Task: estimate the r2SCAN result for Ta2Fe3Ge2 [R3m, No. 160].
Answer: net magnetization 0.00 μB per atom

Task: estimate the r2SCAN result for Hf3Si2S [Pmmn, No. 59].
Answer: net magnetization 0.00 μB per atom

Task: estimate the r2SCAN result for MgOsB2 [Pnma, No. 62].
Answer: net magnetization 0.00 μB per atom

Task: estimate the HSE06 result for SrGd11Cu3ThO24 [P1, No. 1] (remark: the magnetic order is undecided).
Answer: net magnetization 0.17 μB per atom